| Formula | Symmetry | System | Method | Remark | Result |
|---|---|---|---|---|---|
| anatase TiO2 with 2 Y for Ti and 1 O vacancy in 24 formula units | - | lowest arrangement found, stress-free, space group Pm, the ideal anatase cell's axes a ≤ b, single domain at 0 K and fixed strain | GGA-PBEsol | the same calculation in r2SCAN+rVV10 missed its lab check; functionals disagree over twofold along one direction; the cell is polar, so this may be a frozen ferroelectric's response | lowest principal static permittivity 26.2; middle principal static permittivity 58.7; highest principal static permittivity 59.7 |
| perovskite BaTiO3 with 4 La for Ba and 4 Ga for Ti in 8 formula units | - | one quasi-random cell, stress-free, space group Cc, pseudocubic axes a ≤ b ≤ c | GGA-PBEsol | the same calculation in r2SCAN+rVV10 missed its lab check; the cell is polar, so this may be a frozen ferroelectric's response | soft-mode frequency along a 118 cm-1; soft-mode frequency along b 118 cm-1; soft-mode frequency along c 89 cm-1; soft-mode share of the ionic permittivity along a 0.22; soft-mode share of the ionic permittivity along b 0.22; soft-mode share of the ionic permittivity along c 0.16 |
| heterobilayer of HfSSe over HfS2, stacked AbC AcB, with atomic planes S, Hf, Se from the bottom up in the upper layer | - | stacking written from the bottom layer up, anion sites capitalized, lattice mismatch fully accommodated by strain | HSE06-D3(BJ) on r2SCAN+rVV10 geometries | not checked against measurements | electrostatic potential step (vacuum above minus below) -11.1 mV |
| amorphous 2:1:2 indium-gallium-zinc oxide | - | O atom (neighbours Ga at 1.84 Å (which has 4 O), Zn at 1.87 Å (3 O), Zn at 1.91 Å (4 O); 3.33 Å from the defect) at an O vacancy (charge 0; the missing O was bonded to 2 In and 1 Zn; nearest metals In at 1.9 Å, Zn at 2.3 Å, Zn at 2.6 Å, In at 2.7 Å and Zn at 3.2 Å), 1 eV line broadening, absolute energy scale set by the measured peak of ZnO | r2SCAN with a full core hole | not checked against measurements; a learned potential made the glass; it may ionize in a larger cell | peak cross-section of the O K-edge absorption (1st of 5 peaks) 0.84 Mb; peak cross-section of the O K-edge absorption (2nd of 5 peaks) 0.80 Mb; peak cross-section of the O K-edge absorption (3rd of 5 peaks) 0.87 Mb; peak cross-section of the O K-edge absorption (4th of 5 peaks) 0.63 Mb; peak cross-section of the O K-edge absorption (5th of 5 peaks) 0.46 Mb |
| the reaction Sc(cyclo[CCHCHCHCH])(Me-amd)(Cp)* → Sc(Me-amd)(Cp)* + cyclo[CCHCHCHCH]* on Sc/Si-terminated ScSi(010) (axes c < a < b) | - | Me-amd: N,N'-dimethylacetamidinate | RPBE//rev-vdW-DF2 | an adsorbate's ring lies on the surface, and has nearly left its metal; the saddle is mainly another motion than the bond's breaking | activation barrier from the adsorbed reactant 0.16 eV |
| Ni | Fm-3m | B trapped at a vacancy, ferromagnetic, B next to 8 Ni, including the vacancy's formation, B taken from B2H6 with release of H2 | RPBE | not checked against measurements | solution energy (without zero-point energy) 0.92 eV; solution energy (with zero-point energy) 0.54 eV |
| Ti2CN | I41/amd | Sb on Ti's site, an ordered alloy | RPBE on r2SCAN geometries | not checked against measurements | solution energy (against bulk Sb and bulk Ti) 7.17 eV |
| amorphous Ga-Zn oxide (Ga:Zn = 1:2) | - | O atom (bonded to 4 Zn; 3.74 Å from the defect) at an O vacancy (charge +2; the missing O was bonded to 1 Ga and 3 Zn; nearest metals Ga at 2.1 Å, Zn at 2.3 Å, Zn at 2.4 Å, Zn at 2.5 Å and Zn at 3.2 Å) | r²SCAN | not checked against measurements; a learned potential made the glass; without the cell's charged background, about 0.2 eV higher per unit of positive charge; with the core hole its sign may differ | initial-state O 1s binding-energy shift (relative to its element's mean in the defect-free film) 0.24 eV; initial-state O 1s binding-energy shift (relative to the same atom without the defect) 0.23 eV |
| single Mn adatom on monolayer h-BN under 1.5% of biaxial tension | - | - | transition-state theory on HSE06//r2SCAN+rVV10 | the same calculation in r2SCAN+rVV10 missed its lab check on barriers; a barrier under about 0.01 eV isn't resolved; the prefactor is assumed, and may be tenfold off; only a scale, as the barrier is under 3 kT | rate per path of hopping in the easiest direction (25 °C) 5.7e+12 s⁻¹; rate per path of hopping in the easiest direction (100 °C) 7.3e+12 s⁻¹; rate per path of hopping in the easiest direction (250 °C) 1e+13 s⁻¹; rate per path of hopping in the easiest direction (400 °C) 1.4e+13 s⁻¹ |
| ordered Hf0.5Zr0.5O2 | Pc, monoclinic | scandium–vacancy defect pair (Sc(Hf)–v(O)), O position, neighbour shell 2 Hf + 2 Zr averaging 2.19 Å, spin moment 1 μB at q = 0, 0 μB at q = -1, metastable at q = 0 | r²SCAN | the host also self-traps holes; such barriers missed their lab check, and real ones can be far lower | classical capture barrier from the configuration-coordinate curves (hole capture at charge -1) 1.82 eV; Marcus capture barrier (hole capture at charge -1) 1.82 eV |
| bare Co(0001) | - | ordered monolayer of the phosphonic acid C18H39O3P (R-PO(OH)2 → RPO3* + H2, R = octadecyl), 3.17 molecules per nm², 1 per cell | rev-vdW-DF2 | this kind of calculation missed its lab check; such changes were mostly too negative | change in work function on coating -1.44 eV |
| polar orthorhombic (Pca21) HfO2 with Y on 6.25% of the cation sites and H on 3.12% of the anion sites | - | zero stress, single Hf30Y2O62H2 SQS, single domain, axis 1 ∥ long axis, axis 3 ∥ P (fluorite reference) | HSE | not checked against measurements | elastic constant C11 364 GPa; elastic constant C22 407 GPa; elastic constant C33 402 GPa; elastic constant C23 131 GPa; elastic constant C13 104 GPa; elastic constant C12 139 GPa |